w-AlN, Hf–Be complex (Hf_Al–Be_Al), charge 0, atom: Hf with 5 N at 2.00 to 2.77 Å, part of the defect
functional: r²SCAN ΔSCF
remark: such values missed their lab check, which had only other elements; the frozen core may make Hf's shifts 10 to 20% too large
Hf 4f BE shift referenced to the hafnium-on-aluminum defect with charge +1: -0.63 eV
initial-state component of the Hf 4f XPS chemical shift, referenced to hafnium substituting for aluminum in the +1 charge state: -0.62 eV
final-state contribution to the Hf 4f core-level shift relative to Hf on the Al site in charge state +1: -0.01 eV

HfO2/SiO2 on Si(001), Hf atom (bonded to 6 O at 2.06 to 2.30 Å and 1 Hf at 3.82 Å; 2.0 Å from the defect's centre; 2.2 Å into the amorphous HfO2 from the SiO2/HfO2 interface nearest the channel's upper face) at an O vacancy (charge 0; 1.1 Å into the amorphous HfO2 from the SiO2/HfO2 interface nearest the channel's upper face) in a stack
functional: r²SCAN ΔSCF on HSE06 geometries
remark: atoms' shifts narrowly missed their lab check; one small model of the interface; a final state kept from drawing electrons into an empty level; the frozen core made Hf's shifts 21% too large in test molecules
ΔEB(Hf 4f) referenced to the average line position inside the a-HfO2 layer without the defect: -0.70 eV

orthorhombic Hf0.5Zr0.5O2(100) on amorphous SiO2, Hf atom (bonded to 6 O at 2.03 to 2.58 Å and 1 N at 2.14 Å; bonded to the added N; 0.8 Å into the orthorhombic Hf0.5Zr0.5O2 from the interface) at an O vacancy with added N (charge +1; 0.6 Å into the orthorhombic Hf0.5Zr0.5O2 from the interface) in a stack
functional: r²SCAN ΔSCF on HSE06 geometries
remark: atoms' shifts narrowly missed their lab check; one small model of the interface; the alloy is an ordered stand-in; includes a wider rearrangement of the stack; the frozen core made Hf's shifts 21% too large in test molecules
Hf 4f binding energy shift with respect to the same atom without the defect: -0.03 eV

HfSiO4 (I41/amd), F on O's site next to a vacancy of Si, charge -3, atom: Hf with 7 O at 1.97 to 2.41 Å and 1 F at 2.21 Å, 2.2 Å from the defect
functional: PBEsol ΔSCF on r²SCAN geometries
remark: such values missed their lab check, which had only other elements; the frozen core may make Hf's shifts 10 to 20% too large
Hf 4f core-level binding energy shift from the defect-free crystal: -1.16 eV